When PbGe5Se8 in C2/m is calculated with r2SCAN+rVV10, the average distance from the Ge site to its 6 nearest neighbors is 2.724 angstrom.